DFT results

- GdPdZn2Al (Imm2): DFT (PBEsol) density of states N(E) averaged over approximately E_F ± 0.2 eV 0.597 states/eV per atom, electron spin polarization in an energy window around E_F -7.93 %, G_H 22.31 GPa, VRH-averaged elastic modulus E 61.98 GPa, highest spin moment of any atom 6.959 Bohr magnetons, isotropic Poisson ratio (VRH) 0.389
- TiPtCu (P4/nmm), on the lattice of TiPtAu: HSE06 hybrid DFT density of states N(E) averaged over approximately E_F ± 0.2 eV 0.292 states/eV per atom
- Pt5Au (P4/mmm), at 15 GPa: r2SCAN meta-GGA density of states N(E) averaged over approximately E_F ± 0.2 eV 1.337 states/eV per atom
- LaNi2Mg (R-3m), on the lattice of LaNi2In: WC+SOC density of states N(E) averaged over approximately E_F ± 0.2 eV 0.665 states/eV per atom, average Fermi velocity 3.328 10⁵ m/s
- Ta3Ga (Pmmn): r²SCAN+SOC density of states N(E) averaged over approximately E_F ± 0.2 eV 0.767 states/eV per atom
- Cu2Ga2O5 (R3m): PBEsol+U density of states N(E) averaged over approximately E_F ± 0.2 eV 0.285 states/eV per atom, electron spin polarization in an energy window around E_F -96.78 %, highest spin moment of any atom 0.516 Bohr magnetons
- L10 NiFe (P4/mmm), +3% uniaxial strain along [100]: r2SCAN meta-GGA density of states N(E) averaged over approximately E_F ± 0.2 eV 0.674 states/eV per atom, average Fermi velocity 4.463 10⁵ m/s, electron spin polarization in an energy window around E_F -59.25 %, highest spin moment of any atom 2.989 Bohr magnetons [measured: unstrained Fe0.5Ni0.5 (alloy, Fm-3m): ordered moment = 2.54 μB (single crystal, for Fe, 300 K, disordered, neutron scattering)]
- hcp Pt (P63/mmc): DFT (PBEsol) (remark: doubtful) density of states N(E) averaged over approximately E_F ± 0.2 eV 1.764 states/eV per atom
- La2PdSn3 (Cm): vdW-DF3-opt1 density of states N(E) averaged over approximately E_F ± 0.2 eV 0.622 states/eV per atom
- LaAuN (P4/nmm): r2SCAN meta-GGA density of states N(E) averaged over approximately E_F ± 0.2 eV 0.278 states/eV per atom, intraband plasma frequency ω_p (isotropic average) 3.965 eV, Drude plasma frequency for light polarized in the basal plane 3.898 eV, ω_p ∥ c 4.095 eV, ρ × λ (directional average) 22.15 10⁻¹⁶ Ω m², ρλ perpendicular to the c-axis 25.54 10⁻¹⁶ Ω m²
- Zr2S (P63/mmc), +0.75% uniaxial strain along [0001]: HSEsol density of states N(E) averaged over approximately E_F ± 0.2 eV 0.321 states/eV per atom, energy difference ΔE with respect to the unstrained lattice 0.830 meV/atom, axial stress under uniaxial loading (tensile positive) 1.823 GPa
- Ir3Ga2Al (P4/mmm): optB88-vdW density of states N(E) averaged over approximately E_F ± 0.2 eV 0.368 states/eV per atom